Computed values

We ran r2SCAN on the Hf-Ta-Pd compound Hf2Ta5Pd [P4/mmm, #123] and found that its ΔHf is -0.17 eV/atom. We ran r2SCAN on LiZnF3 [R3c] and found that its ΔHf is -2.82 eV/atom. When the sodium magnesium cobalt hydride NaMgCoH6 [F-43m, #216] is calculated with r2SCAN, the ΔHf is -0.30 eV/atom. When the Y-Ag-Cd compound YAg2Cd [Fm-3m, #225] is calculated with r2SCAN, the ΔHf is -0.29 eV/atom. When Ga2MgGeN4 [I-42m, #121] is calculated with HSE06, the ΔHf is -0.57 eV/atom. When the scandium platinum germanide ScPtGe [Pnma, #62] is calculated with r2SCAN, the ΔHf is -1.15 eV/atom. When MoS4 (molybdenum tetrasulfide) [R-3, #148] is calculated with r2SCAN, the ΔHf is -0.19 eV/atom. We ran HSE06 on YSnSbO6 [P321] and found that its ΔHf is -2.18 eV/atom. When AlSiTe3 [P-31m, #162] is calculated with r²SCAN+D4, the ΔHf is -0.33 eV/atom. We ran PBEsol on B2 AlPd [Pm-3m, #221] and found that its ΔHf is -0.90 eV/atom. As measured, AlPd (phase not stated) has a formation enthalpy of -39 kcal/mol (298 K). We ran r²SCAN+rVV10 on SrInCl3 [Cmc21] and found that its ΔHf is -2.10 eV/atom. When Lu2InH2 [I4/mmm] is calculated with r2SCAN, the ΔHf is -0.69 eV/atom. We ran PBEsol on TiSiS [I4/mmm] and found that its ΔHf is -1.00 eV/atom. We ran r²SCAN+rVV10 on the cesium tungsten sulfide CsW4S8 [P-1, #2] and found that its ΔHf is -0.92 eV/atom. We ran r2SCAN on the Mg-Be-Zn compound Mg2BeZn3 [R-3m, #166] and found that its ΔHf is -0.08 eV/atom. When Ba2CaBr6 [Immm] is calculated with r2SCAN, the ΔHf is -2.42 eV/atom. We ran PBE on the gold gallium sulfide AuGaS2 [C222, #21] and found that its ΔHf is -0.35 eV/atom. We ran r2SCAN on TaNiP2 [P63/mmc] and found that its ΔHf is -0.75 eV/atom. We ran r²SCAN+D4 on CNBr [Pmmn, #59] and found that its ΔHf is 0.51 eV/atom. In the lab, it shows a formation enthalpy of 0.4854 eV/atom (298 K). We ran optB86b-vdW on Ti2PTe2 [R-3m, #166] and found that its ΔHf is -0.95 eV/atom. We ran r2SCAN on the La-Au-In compound LaAu3In4 [R-3m, #166] and found that its ΔHf is -0.50 eV/atom. When the potassium sodium sulfide KNa2S [P-3m1, #164] is calculated with r2SCAN, the ΔHf is -0.82 eV/atom. We ran r²SCAN+rVV10 on the Li-Ca-Pb compound Li2CaPb [Fm-3m, #225] and found that its ΔHf is -0.52 eV/atom. When the barium indium tungsten oxide BaIn2W2O8 [R-3m, #166] is calculated with r2SCAN, the ΔHf is -2.21 eV/atom. We ran vdW-DF-cx on the strontium calcium copper oxide SrCaCu2O4 [Amm2, #38] and found that its ΔHf is -1.84 eV/atom. We ran r²SCAN+rVV10 on the sodium thallium telluride NaTl3Te4 [I422, #97] and found that its ΔHf is -0.39 eV/atom. We ran r²SCAN+rVV10 on HgKr3 [P63/mmc] and found that its ΔHf is 0.01 eV/atom. We ran r2SCAN on Ga3AsP2 [P3m1, #156] and found that its ΔHf is -0.49 eV/atom. When MgTi2CN2 [Immm] is calculated with r2SCAN, the ΔHf is -1.25 eV/atom. We ran r2SCAN on Th2Ac2O6Te [I4/mmm, #139] and found that its ΔHf is -3.75 eV/atom. When NbRu [P4/mmm] is calculated with r2SCAN, the ΔHf is -0.23 eV/atom. We ran r2SCAN on InS (indium monosulfide) [Pnma, #62] and found that its ΔHf is -0.70 eV/atom. In experiments on InS (Pnnm), the formation enthalpy is -138.1 kJ/mol, or -0.7157 eV/atom (298.15 K).